Simulation summary

compound	space group	system	method	remark	result
RuCoNiSi6	Imm2	-	DFT-r2SCAN	-	electronic density of states near the Fermi level (within about 0.2 eV) 0.313 states/eV per atom
TaTiSiGe	No. 25	-	DFT-PBE	-	formation energy from the elements -0.3 eV/atom
defect chalcopyrite ZnGa₂S₄	No. 82	+2% equibiaxial strain in (001), other strain components zero	HSE06@PBE	-	calculated band gap Eg 3.3 eV
Ni3In2Bi2	C2/m	+1.5% biaxial strain in the (100) plane	optB88-vdW	-	electronic density of states near the Fermi level (within about 0.2 eV) 0.588 states/eV per atom
B2 ZrNi	-	-	DFT-PBE	-	electronic density of states near the Fermi level (within about 0.2 eV) 1.159 states/eV per atom; mean Fermi speed 4.267 10⁵ m/s
ordered Na₀.₅Li₀.₅S	No. 187	-	PW91	doubtful: it includes the strain energy of another functional's geometry	configurational energy relative to the ordered P3m1 structure containing 50% unlike pairs 0.294 meV/atom
Ni₃Ag₃Sn₂	No. 115	-3% (110) biaxial strain	DFT-r2SCAN	-	electronic density of states near the Fermi level (within about 0.2 eV) 0.509 states/eV per atom
YLuSi2O7	C2	-	DFT-PBEsol	-	Voigt–Reuss–Hill shear modulus 62.46 GPa; VRH Young's modulus 164.3 GPa; Voigt-Reuss-Hill Poisson ratio ν_VRH 0.316; vL (polycrystal) 6.721 km s⁻¹; vt (polycrystal) 3.489 km s⁻¹